| compound | system | method | remark | log10 uptake rate on W(110) minus log10 uptake rate on Si3N4 at 250 °C |
|---|---|---|---|---|
| bare W(110) versus amorphous Si3N4 with 4.3 NH2 and 4.3 NH per nm² | initial uptake of MoCl5 after the inhibitor methanesulfonic acid (100 Pa; a full layer wherever it stays), precursor at 10 Pa | transition-state theory on r2SCAN+rVV10 (no better than guessing on published processes) | this method missed its lab check on sticking probabilities; first steps on ideal surfaces, not a film's selectivity; one patch of a glass that a learned potential made; the slab has a lower form; this approach missed its lab check on selectivity; uptake on Si3N4 is rough | 18.9 |